Computed values

Crystal; Space group; Case; Theory; Remark; Result
orthorhombic TiWNb2O8; #65; (100) surface, 10.2 Å slab; HSEsol; -; work function Φ 4.02 eV
cubic Cs2PoI6; #225; (111) surface, 20.3 Å slab; GGA-PBEsol; -; surface energy per unit area 0.05 J/m^2
orthorhombic Ni3Co4; #71; (110) surface, 4.0 Å slab; PBEsol+SOC; -; "density of states within about 0.2 eV of the Fermi energy 1.193 states/eV per atom; largest local magnetic moment (spin contribution) 1.771 Bohr magnetons; magnitude of the largest atomic orbital magnetic moment 0.086 Bohr magnetons"
orthorhombic Pd3Ta; #59; (100) surface, 6.8 Å slab; HISS; doubtful: it includes the strain energy of another functional's geometry; surface energy per unit area 1.94 J/m^2
LaAuO3; P21/m; neutral Cu interstitial, 30-atom cell; r²SCAN; -; "total spin magnetic moment of the cell 1 Bohr magnetons; largest local magnetic moment (spin contribution) 0.416 Bohr magnetons"
tetragonal RuTiBa2O6; #123; neutral titanium-on-barium antisite (Ti_Ba), periodic cell with 30 atoms; r²SCAN; -; "density of states within about 0.4 eV of the Fermi energy 0.197 states/eV per atom; spin polarisation near the Fermi level -67.76 %; total spin magnetic moment of the cell 4 Bohr magnetons; largest local magnetic moment (spin contribution) 0.913 Bohr magnetons"
hexagonal NbSe2; #194; silicon incorporated on the selenium sublattice (Si_Se) (site 2 of 2), sublattice concentration 1/32; rVV10; doubtful; energy of substitution 2.31 eV
trigonal Ni2YCaAs2; #164; neutral arsenic vacancy (V_As), periodic cell with 24 atoms; SCAN; -; density of states within about 0.4 eV of the Fermi energy 0.531 states/eV per atom
orthorhombic KPO2F2; #62; -; PBE0; -; "theoretical largest eigenvalue gap in the neighborhood of the Fermi level 7.978 eV; theoretical HOMO-LUMO gap 7.978 eV"
tetragonal Pt5Co3Fe2; #123; (110) surface, 7.6 Å slab; HSE12; -; theoretical bandgap 0.00 eV
monoclinic Y2O3; C2/m; Cd substituting for Y (site 1 of 3), 1 in 18; MACE-MPA-0+D3(BJ) (machine-learned potential); -; energy of substitution 6.51 eV
TiMoAlC; P63mc; (11-20) surface, 6.0 Å film; HISS; doubtful: it includes the strain energy of another functional's geometry; surface energy per unit area 2.81 J/m^2
RuAl2; I4/mmm; Ta substituting for Ru, 1 in 9; AM05; -; theoretical HOMO-LUMO gap 0.000 eV
monoclinic PtSeTe; #11; -; HSE; doubtful: it includes the strain energy of another functional's geometry; heat of formation -0.46 eV atom⁻¹
triclinic InSe3; #1; -; HSE06+D3(BJ); -; "theoretical largest eigenvalue gap in the neighborhood of the Fermi level 1.441 eV; theoretical HOMO-LUMO gap 1.441 eV"
tetragonal AlCu3Ni4; #139; (100) surface, 5.4 Å slab; r²SCAN; -; "mean NN distance 2.421 Å; geometric slab thickness excluding atomic radii 3.766 Å; separation of the closest pair of atoms 2.383 Å"